First-principles data

Crystal	Space group	Method	ΔH<sub>f</sub> [eV atom⁻¹]
LiAuS	#67	HSE06+D3	-0.78